Calculated properties

[GAM] In4NSb3 [R3m], at 3 GPa: average DOS within approximately ±0.2 eV of the Fermi level = 0.179 states/eV per atom
[PBEsol] Rh5Pd2Zn [I4/mmm], on the lattice of Pt5Pd2Zn: average DOS within approximately ±0.2 eV of the Fermi level = 1.569 states/eV per atom
[HSE06] PtSe [R-3m]: calculated E_gap = 0.00 eV
[SevenNet-l3i5 (machine-learned potential)] AgCu6Ge [P-6m2]: bulk modulus B_0 = 130 GPa
[r²SCAN] Zr3As4 [I-43d], -2.4% uniaxial strain along [001]: average DOS within approximately ±0.4 eV of the Fermi level = 0.215 states/eV per atom, energy difference ΔE with respect to the unstrained lattice = 6.494 meV per atom, uniaxial normal stress (compression negative) = -4.469 GPa
[HSE06] SrPt2As [I-42d]: calculated E_gap = 0.00 eV
[MS2] NaSnF2Cl [P21/m]: calculated smallest direct gap = 3.728 eV
[mBJ] K2Sb2SSe3 [P1], at 6 GPa: calculated smallest direct gap = 1.262 eV